Simulation summary

the reaction CuCl* → Cu* + Cl* on Al-terminated θ-CuAl2(001) precovered with 21.9 Cu per nm², 1.46 nm² cell by RPBE//rev-vdW-DF2 (remark: the layer has a lower arrangement that the search missed; the surface itself rearranges; the layer rearranges into a lower form than its reference; the layer is metastable; no saddle was found on the path; a reactant or product has no intact minimum) -> energy of the proposed path's top relative to the gas-phase reactant -2.06 eV
glassy In2O3, In atom (bonded to 5 O; 3.03 Å from the defect) at interstitial H (charge +1; as a hydroxyl; nearest metals In at 2.5 Å, In at 2.6 Å, In at 2.7 Å, In at 2.8 Å and In at 3.0 Å) by DFT-r2SCAN (remark: such values missed their lab check, which had only other elements; a learned potential made the glass) -> quadrupole coupling C_Q of ¹¹⁵In -231 MHz, field-gradient asymmetry η 0.67